Compound, System, Method, Remark, Result
O abstraction from HCOOH* forming CHOH* and O* on Rh(111) functionalized with 1.3 acac per nm², "1.57 nm² cell, acac: acetylacetonate", harmonic transition-state theory on r2SCAN+rVV10//rev-vdW-DF2, "the same calculation in rev-vdW-DF2 missed its lab check on clean surfaces' barriers; the barrier may be too high, as the path starts above the reactants' lowest state; any barrier to entering the layer is left out; the slab's lower magnetic state isn't used", "log10(reaction probability per collision from the gas) at 300 °C, site blocking by the layer ignored -4.8"
MoOCl₃* dissociation to MoOCl₂* + Cl* on Si/Mo(110) with 10.7 Si atoms/nm², slab cell with a surface area of 1.12 nm², harmonic transition-state theory on r2SCAN+rVV10//rev-vdW-DF2, "the same calculation in rev-vdW-DF2 missed its lab check on clean surfaces' barriers; may be too fast, as any rise to the separated fragments isn't counted", "log10 γ at 300 °C, γ = reaction probability per gas-surface collision 0.0"
reaction Ru(EtCp)2* → Ru(EtCp)* + (EtCp)* on Ru(0001) precovered with 7.5 CO per nm², slab cell with a surface area of 1.59 nm², harmonic transition-state theory on r2SCAN+rVV10//rev-vdW-DF2, "the same calculation in rev-vdW-DF2 missed its lab check on clean surfaces' barriers; any barrier to entering the layer is left out; DFT didn't follow the whole path; may be too fast, as any rise to the separated fragments isn't counted", "log10(reaction probability per collision from the gas) at 300 °C, site blocking by the layer ignored 0.0"
the reaction N2H4* → NH2NH* + H* on Ir(211) precovered with 9.1 NH per nm², 1.09 nm² cell, harmonic transition-state theory on rev-vdW-DF2, "this method missed its lab check on clean surfaces' barriers; the layer rearranges into a higher form than its reference, and a lower one may exist; any barrier to entering the layer is left out", "log10(reaction probability per collision from the gas) at 300 °C, site blocking by the layer ignored -3.3"